First-principles data

formula	symmetry	case	functional	remark	result	measured
Mg3Al2N4	No. 15	(010) in-plane biaxial strain of -0.75%	GGA-PBEsol	-	a-axis length 9.786 Å; b 7.314 Å; unit cell dimension c 5.389 Å; density 3.150 g/cc; mean nearest-neighbour (NN) spacing 1.972 Å; shortest center-to-vertex distance in the N coordination polyhedron 1.857 Å	unstrained Mg3Al2N4 (hexagonal): density = 3.05 g/cm³
beta-Si3N4	-	initially P63/m	rSCAN	doubtful: it includes the strain energy of another functional's geometry	relative energy E_rel (reference: I-43d structure) -97.50 meV/atom	-
TiWCo3Al3	R-3m	-	MACE-MPA-0 (machine-learned potential)	-	lowest zone-center optical phonon frequency (negative if imaginary) -52.20 1/cm	-
AlTaO4	No. 36	at p = 5 GPa	GGA-PBEsol	-	density 6.565 g/cc; mean nearest-neighbour (NN) spacing 1.831 Å; avg. NN distance at the Al site (7 neighbors) 2.191 Å	AlTaO4 (alumotantite, Pbcn) at ambient pressure: density = 7.47 g/cm³
InGaS2	-	nanosheet, keeping the InGaSe2 lattice	GGA-PBEsol	doubtful	IP 6.2 eV	-
WS2	-	nanosheet	r²SCAN	-	calculated lowest direct band-gap energy E_dir 1.924 eV	-
BiSbTe3	No. 8	at p = 1 GPa	PBE+D3(BJ)	-	a-axis length 15.27 Å; b 4.252 Å; unit cell dimension c 9.521 Å; density 7.684 g/cc; mean nearest-neighbour (NN) spacing 2.942 Å; shortest center-to-vertex distance in the Sb coordination polyhedron 2.880 Å	-
B20 CoSi	-	+2% strain along [001], no Poisson relaxation	GFN1-xTB (tight binding)	-	lowest zone-center optical phonon frequency (negative if imaginary) 155.3 1/cm	-